First-principles data

formula  symmetry  case  theory  remark  E$_f$ [eV per atom]
ScInTeSe  Pm  1 + 1 superlattice  BEEF-vdW  doubtful: it includes the strain energy of another functional's geometry  -0.79
Sr$_2$LiAgIn$_4$Sn$_2$  Amm2  1 + 1 superlattice  PBEsol  -  -0.42
Ca$_2$Al$_2$Ga$_2$SnGe  Cmmm  1 + 1 superlattice  PET-OMAD-S (machine-learned potential)  -  -0.31
LaYCo2Bi4  P4mm  1 + 1 superlattice  PBEsol  -  -0.44